First-principles data

At the r²SCAN level, EuNaO4V in #63 shows a plasma frequency ω_p of 0.32 eV, a root-mean-square Fermi velocity of 0.93 ×10⁵ m/s, a bulk resistivity × electron mean free path of 640 ×10⁻¹⁶ Ω m², a smallest intraband plasma frequency of 0.22 eV, an ω_p,max of 0.39 eV and a resistivity–mean free path product along the best axis of 513 ×10⁻¹⁶ Ω m².

At the r²SCAN level, SiTa in #71 shows a plasma frequency ω_p of 2.12 eV, a root-mean-square Fermi velocity of 4.62 ×10⁵ m/s, a bulk resistivity × electron mean free path of 53.4 ×10⁻¹⁶ Ω m², a smallest intraband plasma frequency of 2.02 eV, an ω_p,max of 2.20 eV and a resistivity–mean free path product along the best axis of 49.9 ×10⁻¹⁶ Ω m².

According to r²SCAN, In2Sn3Sr in #15 has a plasma frequency ω_p of 4.54 eV, a root-mean-square Fermi velocity of 6.67 ×10⁵ m/s, a bulk resistivity × electron mean free path of 17.1 ×10⁻¹⁶ Ω m², a smallest intraband plasma frequency of 3.85 eV, an ω_p,max of 4.88 eV and a resistivity–mean free path product along the best axis of 14.4 ×10⁻¹⁶ Ω m².

According to r²SCAN, AlAuCaMg in #12 has a plasma frequency ω_p of 4.08 eV, a root-mean-square Fermi velocity of 6.04 ×10⁵ m/s, a bulk resistivity × electron mean free path of 19.3 ×10⁻¹⁶ Ω m², a smallest intraband plasma frequency of 3.43 eV, an ω_p,max of 4.54 eV and a resistivity–mean free path product along the best axis of 16.6 ×10⁻¹⁶ Ω m².

At the r²SCAN level, Al2InZr in #123 shows a plasma frequency ω_p of 6.41 eV, a root-mean-square Fermi velocity of 8.01 ×10⁵ m/s, a bulk resistivity × electron mean free path of 10.3 ×10⁻¹⁶ Ω m², a smallest intraband plasma frequency of 6.33 eV, an ω_p,max of 6.58 eV and a resistivity–mean free path product along the best axis of 10.2 ×10⁻¹⁶ Ω m².

At the r²SCAN level, Ag2Ca6In in #71 shows a plasma frequency ω_p of 2.32 eV, a root-mean-square Fermi velocity of 3.17 ×10⁵ m/s, a bulk resistivity × electron mean free path of 32.8 ×10⁻¹⁶ Ω m², a smallest intraband plasma frequency of 1.67 eV, an ω_p,max of 3.01 eV and a resistivity–mean free path product along the best axis of 21.6 ×10⁻¹⁶ Ω m².

At the r²SCAN level, Mo4ZnGeC2 in P-6m2 shows a plasma frequency ω_p of 4.51 eV, a root-mean-square Fermi velocity of 4.76 ×10⁵ m/s, a bulk resistivity × electron mean free path of 11.9 ×10⁻¹⁶ Ω m², a smallest intraband plasma frequency of 1.80 eV, an ω_p,max of 5.37 eV and a resistivity–mean free path product along the best axis of 8.43 ×10⁻¹⁶ Ω m².

At the r²SCAN level, CuPt2Ta in #59 shows a plasma frequency ω_p of 4.27 eV, a root-mean-square Fermi velocity of 5.39 ×10⁵ m/s, a bulk resistivity × electron mean free path of 15.2 ×10⁻¹⁶ Ω m², a smallest intraband plasma frequency of 3.98 eV, an ω_p,max of 4.61 eV and a resistivity–mean free path product along the best axis of 12.9 ×10⁻¹⁶ Ω m².

At the r²SCAN level, SrPdGeSi2 in I4mm shows a plasma frequency ω_p of 5.03 eV, a root-mean-square Fermi velocity of 7.80 ×10⁵ m/s, a bulk resistivity × electron mean free path of 16.2 ×10⁻¹⁶ Ω m², a smallest intraband plasma frequency of 3.80 eV, an ω_p,max of 5.55 eV and a resistivity–mean free path product along the best axis of 14.0 ×10⁻¹⁶ Ω m².

At the r²SCAN level, Ag2MgSn2Sr in #164 shows a plasma frequency ω_p of 4.62 eV, a root-mean-square Fermi velocity of 6.91 ×10⁵ m/s, a bulk resistivity × electron mean free path of 16.9 ×10⁻¹⁶ Ω m², a smallest intraband plasma frequency of 4.01 eV, an ω_p,max of 4.89 eV and a resistivity–mean free path product along the best axis of 15.3 ×10⁻¹⁶ Ω m².

According to r²SCAN, MgPtRh in #74 has a plasma frequency ω_p of 5.00 eV, a root-mean-square Fermi velocity of 5.69 ×10⁵ m/s, a bulk resistivity × electron mean free path of 12.2 ×10⁻¹⁶ Ω m², a smallest intraband plasma frequency of 4.88 eV, an ω_p,max of 5.10 eV and a resistivity–mean free path product along the best axis of 11.8 ×10⁻¹⁶ Ω m².

According to r²SCAN, AuLaPt in #44 has a plasma frequency ω_p of 3.66 eV, a root-mean-square Fermi velocity of 4.74 ×10⁵ m/s, a bulk resistivity × electron mean free path of 19.0 ×10⁻¹⁶ Ω m², a smallest intraband plasma frequency of 3.36 eV, an ω_p,max of 3.95 eV and a resistivity–mean free path product along the best axis of 15.9 ×10⁻¹⁶ Ω m².